formula & space group & functional & result \\
\hline
MgNi$_{2}$O$_{4}$ & Cm, No. 8 & HSE06 hybrid DFT & theoretical direct gap E$_{g}$^dir 1.78 eV \\
LiLaOTe & P4/nmm, No. 129 & r2SCAN meta-GGA & energy separation ΔE to the next valence band 0.00 eV \\
palladium diselenide (PdSe$_{2}$) & Pbcn, No. 60 & r2SCAN meta-GGA & ω$_{p}$ 2.58 eV; Fermi-surface rms average of v$_{F}$ 2.96 ×10⁵ m/s; electrical resistivity times electron MFP 23.9 ×10⁻¹⁶ Ω m²; plasma frequency along the direction where it is lowest 2.44 eV; max. plasma freq. 2.69 eV; product of bulk resistivity and mean free path (ρ$_{0λ}$) along the optimal axis 21.8 ×10⁻¹⁶ Ω m² \\
La$_{6}$Ge$_{2}$AsTe$_{3}$ & C2/m, No. 12 & r2SCAN+rVV10 & average QTAIM charge of La 1.58 e; average QTAIM charge of Ge -1.89 e; average QTAIM charge of As -1.75 e; average QTAIM charge of Te -1.32 e \\
Zr$_{6}$FeSb$_{2}$ & P$\bar{6}$2m, No. 189 & r2SCAN + SOC & MAE per unit volume 0.048 MJ/m³; E$_{MCA}$ 0.059 meV per magnetic atom \\
melilite-type Ba$_{2}$ZnGe$_{2}$O$_{7}$ & - & r2SCAN shifted to the HSE06 gap & energy at which direct absorption first reaches 1 per micrometre 5.19 eV; theoretical offset of the absorption onset above the band gap 0.15 eV; energy at which direct absorption first reaches 10 per micrometre 6.05 eV; α$_{dir}$(589 nm) 0.00 per μm; ideal solar cell efficiency for a 0.5 μm thick absorber with direct absorption only 0.0 % \\
Cs$_{6}$InAs$_{3}$ & P2$_{1}$/m, No. 11 & r2SCAN+rVV10 & band center ε_4s − E$_{VBM}$ of occupied As states -9.03 eV; As 4p electron count per atom (filled states) 4.5; band center ε_4p − E$_{VBM}$ of occupied As states -0.73 eV \\
La$_{8}$Co$_{2}$Ag$_{3}$ & C2/m, No. 12 & r2SCAN meta-GGA & ω$_{p}$ 2.08 eV; Fermi-surface rms average of v$_{F}$ 2.30 ×10⁵ m/s; electrical resistivity times electron MFP 28.5 ×10⁻¹⁶ Ω m²; plasma frequency along the direction where it is lowest 1.85 eV; max. plasma freq. 2.38 eV; product of bulk resistivity and mean free path (ρ$_{0λ}$) along the optimal axis 23.3 ×10⁻¹⁶ Ω m² \\
Rb$_{4}$Y$_{3}$PuSe$_{8}$ & R$\bar{3}$m, No. 166 & r2SCAN+rVV10 & opposite-spin valence band edge below the VBM 0.95 eV; energy separation between the spin-up and spin-down conduction band minima 0.55 eV \\
Pd$_{6}$AuSb & P$\bar{6}$m2, No. 187 & r2SCAN meta-GGA & interband part of Im ε(ω) at a photon energy of 3 eV 12; interband part of Im ε(ω) at a photon energy of 5 eV 5.4 \\
ScZr$_{2}$Ru$_{5}$Si$_{2}$ & P4/mbm, No. 127 & r2SCAN meta-GGA & maximum ρλ over the transport axes 32.4 ×10⁻¹⁶ Ω m² \\
Mg15Zr & P-6m2 & r2SCAN meta-GGA & absorption cross section per unit volume of a small sphere in water from 400 to 700 nm 9.3 μm²/μm³; absorption cross section per unit volume of a small sphere in water from 700 to 1350 nm 2.2 μm²/μm³ \\
YbAs & Fm-3m & r2SCAN meta-GGA & nearest-neighbour bond length d(Yb–As) 2.89 Å \\
RhNb$_{3}$Se$_{6}$ & P6$_{3}$22, No. 182 & r2SCAN meta-GGA & interband part of Im ε(ω) at a photon energy of 0.5 eV 18; interband part of Im ε(ω) at a photon energy of 0.75 eV 22; interband part of Im ε(ω) at a photon energy of 1 eV 18; interband part of Im ε(ω) at a photon energy of 1.25 eV 16; interband part of Im ε(ω) at a photon energy of 1.5 eV 13; interband part of Im ε(ω) at a photon energy of 2 eV 11 \\
Ti$_{4}$Sb$_{2}$P & Pbam, No. 55 & r2SCAN meta-GGA & interband part of Im ε(ω) at a photon energy of 0.5 eV 52; interband part of Im ε(ω) at a photon energy of 0.75 eV 35; interband part of Im ε(ω) at a photon energy of 1 eV 29; interband part of Im ε(ω) at a photon energy of 1.25 eV 24; interband part of Im ε(ω) at a photon energy of 1.5 eV 21; interband part of Im ε(ω) at a photon energy of 2 eV 17 \\
RaSrAmSbO$_{6}$ & P$\bar{1}$, No. 2 & r2SCAN meta-GGA & magnetization 0.45 T \\